{"formula": "excess Ru atom in non-crystalline La₂O₃", "case": "q = +1, E_F = E_g/2 above the VBM, average of the lowest-energy sites of all cells", "xc": "DD-PBE0 on r2SCAN geometries", "remark": "not checked against measurements; a learned potential made the glass; the glass settled further in some cells", "solution energy (against a free Ru atom) [eV]": -4.18}
{"formula": "B-Ta₂O₅", "sg": "No. 15", "case": "substitutional Cl on the O site, 4e Wyckoff site, 2 Ta neighbours, mean distance 1.91 Å", "xc": "r2SCAN meta-GGA", "unpaired electrons (charge +1)": 0.0, "unpaired electrons (charge 0)": 1}